cubic BaTiO3 (Pm-3m): calculated and measured properties

### Density
| source | value | notes |
|---|---|---|
| HSE06 | 6.16 g/cm³ | calculated |
| PBE | 5.929 g/cm³ | calculated |
| r2SCAN+U+rVV10 | 6.12 g/cm³ | calculated |
| r2SCAN | 6.078 g/cm³ | calculated |
| PBEsol | 6.149 g/cm³ | calculated |
| LDA | 6.274 g/cm³ | calculated |
| r2SCAN+rVV10 | 6.13 g/cm³ | calculated |
| r2SCAN0 | 6.21 g/cm³ | calculated |
| measured | 6 g/cm³ | cubic perovskite, approximate |

### Band gap
| source | value | notes |
|---|---|---|
| mBJ | 2.71 eV | calculated |
| BEEF-vdW | 1.78 eV | calculated |
| G0W0@r2SCAN | 3.34 eV | calculated |
| TM | 1.90 eV | calculated |
| PBEsol | 1.77 eV | calculated |
| OFR2 | 1.92 eV | calculated |
| Hartree-Fock+SOC | 11.86 eV | calculated |
| r2SCAN | 2.17 eV | calculated |
| GW (G0W0@r2SCAN) | 3.20 eV | calculated |
| PBE0 | 3.89 eV | calculated |
| GW (G0W0@LDA) | 3.12 eV | calculated |
| PBE | 1.77 eV | calculated |
| GW (G0W0@PBEsol) | 3.15 eV | calculated |
| DD-r2SCANH with spin-orbit coupling | 3.51 eV | calculated |
| measured | 3.41 eV | thermal gap from high-temperature equilibrium conductivity (above 600 C), conductivity minimum vs PO2 |

### C44
| source | value | notes |
|---|---|---|
| PBE0 | 139 GPa | calculated |
| r2SCAN+D3 | 135 GPa | calculated |
| r2SCAN | 132.9 GPa | calculated |
| HSE06 | 138 GPa | calculated |
| PBE+D3 | 124 GPa | calculated |
| PBEsol | 126 GPa | calculated |
| LDA | 132.8 GPa | calculated |
| rVV10 | 121 GPa | calculated |
| HSEsol | 143 GPa | calculated |
| SevenNet-l3i5 (machine-learned potential) | 110.5 GPa | calculated |
| PBE | 120.4 GPa | calculated |
| BEEF-vdW | 121 GPa | calculated |
| B3LYP | 132 GPa | calculated |
| SevenNet-0 (machine-learned potential) | 107.9 GPa | calculated |
| measured | 108 GPa | cubic, single crystal, paraelectric phase |
| measured | 119 GPa | cubic |

### Young's modulus
| source | value | notes |
|---|---|---|
| rVV10 | 266 GPa | calculated |
| HSE06+D3 | 323 GPa | calculated |
| PBE0 | 301 GPa | calculated |
| LDA | 309 GPa | calculated |
| LAK | 286 GPa | calculated |
| rev-vdW-DF2 | 280 GPa | calculated |
| HSE06 | 300 GPa | calculated |
| MACE-MPA-0 (machine-learned potential) | 261.5 GPa | calculated |
| PBEsol | 287.2 GPa | calculated |
| SevenNet-l3i5 (machine-learned potential) | 245.7 GPa | calculated |
| MS2 | 291 GPa | calculated |
| r2SCAN | 293 GPa | calculated |
| PBE | 262.2 GPa | calculated |
| revTPSS | 286 GPa | calculated |
| measured | 120 GPa | cubic, ceramic, above Tc |

### C11
| source | value | notes |
|---|---|---|
| r2SCAN | 315.4 GPa | calculated |
| PBEsol | 318.2 GPa | calculated |
| r2SCAN+D4 | 321 GPa | calculated |
| SevenNet-0 (machine-learned potential) | 273.9 GPa | calculated |
| PET-OMAD-S (machine-learned potential) | 295.9 GPa | calculated |
| r2SCANh | 326 GPa | calculated |
| rev-vdW-DF2 | 305 GPa | calculated |
| LDA | 347.4 GPa | calculated |
| PBE | 281.8 GPa | calculated |
| rigid-ion Morse (force field) | 227.5 GPa | calculated |
| PET-MAD-S 1.6+D3(BJ) (machine-learned potential) | 310.2 GPa | calculated |
| PBE0 | 322 GPa | calculated |
| MACE-MPA-0 (machine-learned potential) | 285.3 GPa | calculated |
| HSE06 | 321 GPa | calculated |
| measured | 214 GPa | cubic |

### Bulk modulus
| source | value | notes |
|---|---|---|
| r2SCAN+D4 | 183 GPa | calculated |
| optB86b-vdW | 174 GPa | calculated |
| PBE | 162.9 GPa | calculated |
| r2SCAN | 180.9 GPa | calculated |
| revPBE | 153 GPa | calculated |
| rigid-ion Morse (force field) | 162.8 GPa | calculated |
| r2SCAN+D3 | 185 GPa | calculated |
| PBE0 | 187 GPa | calculated |
| LDA | 194.7 GPa | calculated |
| revPBE+D3 | 167 GPa | calculated |
| AM05 | 174 GPa | calculated |
| PBEsol | 179.7 GPa | calculated |
| vdW-DF3-opt2 | 175 GPa | calculated |
| PET-OMAD-S (machine-learned potential) | 170.7 GPa | calculated |
| measured | 200 GPa | cubic perovskite |